Computed values

Crystal, Space group, System, Theory, Result
rhombohedral ordered Na₀.₅Li₀.₅Ta₀.₂₅Nb₀.₇₅O₃, "R3, No. 146", -, r2SCAN+D3(BJ), hole mass (harmonic mean over directions) 2.639 m_e
monoclinic SrHfRu₄Si₄, "C2/m, No. 12", -, GGA-PBEsol, density of states within about 0.2 eV of the Fermi level 0.494 states/eV per atom; shear modulus (Hill average) 74.64 GPa; Young's modulus (Hill average) 194.6 GPa
wurtzite MgTe (101̄0), "P6₃mc, No. 186", 7.9 Å thick layer, DFT-LDA, ionization potential 6.0 eV
tetragonal ordered Sc₀.₅Ga₀.₅N, "P4/mmm, No. 123", -, WC, volume 11 Å³ per atom
hexagonal Mg₂PCl, "P6̄m2, No. 187", -, GGA-PBEsol, energy of formation -0.9 eV per atom
orthorhombic Cu₃Al (1 0 0), "Pmmn, No. 59", 6.4 Å thick layer, DFT-LDA, work function 4.9 eV
cubic ordered Ta₀.₅Nb₀.₅Co₂, "F4̄3m, No. 216", "neutral Co-on-Nb antisite (Co_Nb), 24 atoms/cell", AM05, density of states within about 0.4 eV of the Fermi level 1.459 states/eV per atom; spin polarisation near the Fermi level -15.03 %; net spin moment of the cell 7.584 μB; largest spin moment on one atom 1.092 μB
rhombohedral Hf₂Ti₃CN₄, "R3̄m, No. 166", "substitutional B impurity at the N site (B_N) (next to 3 Hf and 3 Ti), doped with 25% boron", r2SCAN+D3(BJ), density of states within about 0.4 eV of the Fermi level 0.340 states/eV per atom
orthorhombic MgPb (1 0 0), "Pmma, No. 51", 10.7 Å thick layer, r2SCAN+rVV10, work function 3.8 eV
orthorhombic TiSi (1 0 0), "Cmmm, No. 65", 14.5 Å thick layer, GGA-PBE, density of states within about 0.2 eV of the Fermi level 0.658 states/eV per atom
rhombohedral AlCu, "R3̄m, No. 166", "substitutional Zn impurity at the Al site (Zn_Al), 1-in-16 replacement", GGA-PBEsol, lattice constant a 2.734 Å; lattice constant c 12.19 Å; mean distance from the doped site to its 12 nearest neighbours 2.651 Å; change in volume per atom -0.300 %
trigonal ordered InAs₀.₅P₀.₅ (112̄0), "P3m1, No. 156", 6.3 Å thick layer, BLYP, ionization potential 5.1 eV
trigonal Cd₆SSe₃Te₂, "P3m1, No. 156", "substitutional Ga impurity at the Cd site (Ga_Cd) (site 6 of 6), doped with 16.7% gallium", r2SCAN meta-GGA, lattice constant a 4.454 Å; lattice constant c 20.95 Å; mean distance from the doped site to its 4 nearest neighbours 2.601 Å; change in volume per atom -1.105 %
HfTiN2, P4/mmm, "(110) surface, 6.6 Å film", RPBE, work function 2.3 eV
trigonal Hf₂TaC₃, "P3̄m1, No. 164", -, LAK, density of states within about 0.4 eV of the Fermi level 0.196 states/eV per atom
trigonal HfZr₃CN₃, "P3m1, No. 156", "substitutional O impurity at the N site (O_N) (next to 1 C, 3 Hf, 1 N and 3 Zr), doped with 16.7% oxygen", r2SCAN meta-GGA, lattice constant a 3.195 Å; lattice constant c 11.05 Å; mean distance from the doped site to its 8 nearest neighbours 2.469 Å; change in volume per atom 0.237 %